DFT results

ωB97M-V//ωB97X-D3(BJ) run on gaseous CH3CHNHCHNCH(CH3)2 (remark: not checked against measurements) finished: adiabatic electron affinity = 0.22 eV
ωB97M-V//ωB97X-D3(BJ) run on gaseous CF3OCF2 (remark: not checked against measurements) finished: adiabatic electron affinity = 2.31 eV
r²SCAN-D4//ωB97X-D3(BJ) run on gaseous Mo(EtCp)2H2, name: bis(ethylcyclopentadienyl)dihydridomolybdenum (remark: not checked against measurements; the ion is at best metastable) finished: adiabatic electron affinity = -0.40 eV, anion vertical detachment energy = 0.70 eV
r²SCAN-D4//ωB97X-D3(BJ) run on gaseous BCl2(NEtMe), name: dichloro(ethylmethylamino)borane (remark: not checked against measurements; the ion is at best metastable; a dipole-bound anion wouldn't show in this basis) finished: adiabatic electron affinity = -0.49 eV